Ta2NbPtS8 in Pmm2; r2SCAN+D3(BJ); cell volume per atom 19.5 A^3/atom
SeSi<sub>2</sub>TeTi<sub>2</sub> in P4mm, in the unit cell of Zr<sub>2</sub>Si<sub>2</sub>TeSe; PBEsol; mean distance to the closest neighbouring atom 2.680 Å; ⟨d⟩ from the Ti site to its 8 NNs 2.741 Å
GeHfO<sub>8</sub>Sn<sub>2</sub> in Cmm2; LMBJ; directional harmonic mean hole mass ⟨1/m<sub>h</sub>*⟩⁻¹ 1.984 m_0
H<sub>2</sub>ILu in R-3m; HSE06+D3(BJ); C<sub>13</sub> 7.95 GPa; C<sub>33</sub> 65.51 GPa; C<sub>44</sub> 13.40 GPa; Poisson's ratio ν<sub>H</sub> in the Hill approximation 0.232
LaSc2InN4 in I4/mmm; HSE06; calculated VBM–CBM gap 1.12 eV
Ag<sub>2</sub>BeSe<sub>3</sub>SnTe in P1; SOGGA; excess enthalpy over a mechanical mixture of I-4 BeAg<sub>2</sub>SnSe<sub>4</sub> and I-4 BeAg<sub>2</sub>SnTe<sub>4</sub> 6.845 meV atom⁻¹
CaNiAuSi<sub>2</sub> (calcium nickel gold silicide) in I-4m2; HSE06; E<sub>f</sub> -0.48 eV per atom
SrPtO<sub>3</sub> (strontium platinum oxide) in Imma, under biaxial strain of +1% in the (100) plane; r2SCAN (remark: without LO-TO splitting); maximum zone-center phonon frequency (no LO-TO splitting) 632 cm-1